DFT results

[hybrid DFT (HSE06)] H interstitial in an amorphous In-Zn mixed oxide (In:Zn = 1:1 by moles of metal), 28 potential electron traps sampled, Fermi level at the conduction band bottom (remark: a learned potential made the glass): fraction of sites with stable charge state +1 = 100 %
[DFT (r2SCAN)] a-In-Ga-Zn-O (In:Ga:Zn = 3:1:2) containing an H_i defect, 28 potential electron traps sampled, Fermi level at the conduction band bottom (remark: a learned potential made the glass): fraction of sites with stable charge state +1 = 100 %